DFT results

Q: What does r2SCAN give for LiCo2GaO4 [I-42m] (remark: without LO-TO splitting)?
A: The top optical phonon is 638 cm-1.